compound  case  method  remark  reaction barrier with respect to the adsorbed initial state [eV]  energy of the activated complex with the isolated reactants taken as zero [eV]  reverse E_a, largest rise from a local minimum to a saddle along the reverse path [eV]  overall kinetic barrier (largest E_later − E_earlier over all pairs of states, counting desorption) [eV]
α-cristobalite SiO2(101) with 4.9 NH2 per nm²  reaction N-H* + WF6 → N-WF5* + HF (first ligand exchange), 1.63 nm² cell  RPBE//r²SCAN+rVV10  r2SCAN+rVV10 missed its lab check on barriers; the surface is metastable, as it has a lower form  0.87  1.08  0.78  1.08